First-principles data

## bare a-InGaZnO4 surface, N atom (bonded to 2 C and Zr, and to In of the surface) of intact adsorbed Zr(NMe2)4, coverage 0.86 × 10¹⁴ cm⁻²
HSE06 ΔSCF on r2SCAN+rVV10 geometries results
remark: not checked against measurements; one small patch, and a learned potential made the glass; partly dissociated, with a bond stretched by over 18%
change in N 1s binding energy from that of N bonded to 2 C and Zr in tetrakis(dimethylamino)zirconium vapour: 1.06 eV